methylated amorphous SiO2 (a model of SiOCH), with 2.8 Si-CH3 and 1.4 OH per nm², reaction OH* + Hhfac → hfac* + H2O (Hhfac = hexafluoroacetylacetone (enol)), 1.45 nm² cell, gas at 10 Pa; transition-state theory on rev-vdW-DF2//r2SCAN+rVV10 (remark: this method missed its lab check on sticking probabilities; one patch of a glass that a learned potential made; the slab may have a lower form); log10(r_net / s⁻¹) per site at 150 °C, competing reactions neglected: -8.1; log10(r_net / s⁻¹) per site at 250 °C, competing reactions neglected: -6.9; log10(r_net / s⁻¹) per site at 350 °C, competing reactions neglected: -6.0; log10(r_net / s⁻¹) per site at 450 °C, competing reactions neglected: -5.4
a-Si3N4 with 4.3 NH2/nm² and 4.3 NH/nm², reaction Mo(CO)6 → Mo(CO)5* + CO at a full inhibitor layer of benzotriazole (bound by benzotriazole + NH2* → C6H4N3* + NH3; 3.4 per nm²), less one molecule per cell,, A = 1.16 nm², P = 10 Pa; transition-state theory on ωB97M-V//r2SCAN+rVV10 (remark: not checked against measurements; its edge-sharing tetrahedra may be unusually reactive; one patch of a glass that a learned potential made; the slab has a lower form; with estimated vibrations); log10(r_net / s⁻¹) per site at 150 °C, competing reactions neglected: -10.9; log10(r_net / s⁻¹) per site at 250 °C, competing reactions neglected: -9.0; log10(r_net / s⁻¹) per site at 350 °C, competing reactions neglected: -7.7